Computed values

Ga₂AlP₂As (I-4m2, #119), -2.25% biaxial (001) strain at constant perpendicular cell length; GFN1-xTB (tight binding); E_strain 10.96 meV per atom; mean in-plane stress σ_∥ (positive = tensile) -3.707 GPa
Na₂GeN₂ (I4/mmm, #139), +1.5% biaxial (100) strain at constant perpendicular cell length; SOGGA; E_strain 2.531 meV per atom; mean in-plane stress σ_∥ (positive = tensile) 1.754 GPa
Nb2CrMn (Fm-3m), -1% uniaxial strain along [001]; PET-OMat-S (machine-learned potential); E_strain 1.322 meV per atom; longitudinal stress in uniaxial tension (+) or compression (−) -2.874 GPa
ordered Ga₀.₅Al₀.₅BSb₂ (Pmm2, #25), +1% (001) biaxial strain; DFT (r2SCAN); E_strain 1.884 meV per atom; mean in-plane stress σ_∥ (positive = tensile) 1.278 GPa
AlB₂N₃ (P-4m2, #115), +1% (001) biaxial strain; r2SCAN+D3(BJ); E_strain 2.664 meV per atom; mean in-plane stress σ_∥ (positive = tensile) 6.359 GPa
aluminum gallium telluride (AlGaTe₃) (Cc, #9), -1% (100) biaxial strain; DFT (r2SCAN); E_strain 1.292 meV per atom; mean in-plane stress σ_∥ (positive = tensile) -0.656 GPa
CuAl2-type Ta2Ni (I4/mcm), +3% biaxial strain in the (001) plane, other dimensions held; PET-MAD-S 1.6 (machine-learned potential); E_strain 35.59 meV per atom; mean in-plane stress σ_∥ (positive = tensile) 11.48 GPa
rubidium lead thallium bromide (RbPbTlBr₆) (P312, #149), +0.75% (11-20) biaxial strain; r2SCAN+rVV10; E_strain 0.119 meV per atom; mean in-plane stress σ_∥ (positive = tensile) 0.065 GPa
wurtzite GaN (P63mc), +1.5% shear strain between [0001] and [1-100]; BEEF-vdW; E_strain 0.739 meV per atom; τ 1.317 GPa
rubidium copper vanadium sulfide (RbCu₂VS₄) (Ama2, #40), [100], [010] shear strain component = +4.5%; DFT-PBEsol; E_strain 0.675 meV per atom; τ 0.227 GPa
zinc silicon nitride (ZnSiN₂) (R-3m, #166), +1% uniaxial strain parallel to [11-20]; rMS-RPBEl; E_strain 1.097 meV per atom; longitudinal stress in uniaxial tension (+) or compression (−) 3.985 GPa
In4AsPSb2 (I-4), +2% uniaxial strain along [001], other dimensions held; DFT (LDA); E_strain 2.576 meV per atom; longitudinal stress in uniaxial tension (+) or compression (−) 1.475 GPa